Calculated properties

orthorhombic Gd2Pd4Si3Ge [#38] was studied in PBEsol, where its energy of mixing ΔE_mix (reference states: GdPd2Si2 and GdPd2Ge2, both in space group I4/mmm) equals -0.920 meV per atom, its VRH Poisson's ratio equals 0.326, its polycrystalline longitudinal elastic wave velocity vl equals 4.881 km s⁻¹, its transverse wave speed cT in a polycrystalline solid equals 2.481 km s⁻¹ and its elastic Debye temperature θD equals 321.4 K.